First-principles data

## B₆Lu₂Ni₃ [No. 65]
r2SCAN results
reflectance (450 nm): 49 %
reflectance (550 nm): 53 %
reflectance (633 nm): 59 %
reflectance (650 nm): 59 %

## Au₂GaInSr [No. 119]
r2SCAN results
reflectance (450 nm): 60 %
reflectance (550 nm): 71 %
reflectance (633 nm): 71 %
reflectance (650 nm): 70 %

## Ba₄MgO₁₂Sb₃ [No. 229]
r2SCAN results
reflectance (450 nm): 10 %
reflectance (550 nm): 8 %
reflectance (633 nm): 6 %
reflectance (650 nm): 5 %

## Rh₅SiTi₂ [No. 55]
r2SCAN results
reflectance (450 nm): 60 %
reflectance (550 nm): 56 %
reflectance (633 nm): 56 %
reflectance (650 nm): 56 %

## Ag₂Se₄SrTe [No. 74]
r²SCAN+rVV10 results
reflectance (450 nm): 64 %
reflectance (550 nm): 61 %
reflectance (633 nm): 61 %
reflectance (650 nm): 60 %

## Pd5Ag [Cmmm]
r2SCAN results
reflectance (450 nm): 62 %
reflectance (550 nm): 66 %
reflectance (633 nm): 69 %
reflectance (650 nm): 70 %

## Y4SbPS2 [P2/m]
r2SCAN results
reflectance (450 nm): 28 %
reflectance (550 nm): 23 %
reflectance (633 nm): 21 %
reflectance (650 nm): 20 %

## Mg2Ga5Al [Pbam]
r2SCAN results
reflectance (450 nm): 86 %
reflectance (550 nm): 87 %
reflectance (633 nm): 89 %
reflectance (650 nm): 89 %

## NdAsS [Pnma]
r2SCAN results
reflectance (450 nm): 37 %
reflectance (550 nm): 43 %
reflectance (633 nm): 41 %
reflectance (650 nm): 40 %

## AgPdTe [No. 216]
r2SCAN results
reflectance (450 nm): 38 %
reflectance (550 nm): 24 %
reflectance (633 nm): 14 %
reflectance (650 nm): 19 %

## Ga₂PdRhSr [No. 119]
r2SCAN results
reflectance (450 nm): 48 %
reflectance (550 nm): 62 %
reflectance (633 nm): 63 %
reflectance (650 nm): 62 %

## CuNi [No. 187]
r2SCAN results
reflectance (450 nm): 60 %
reflectance (550 nm): 64 %
reflectance (633 nm): 66 %
reflectance (650 nm): 66 %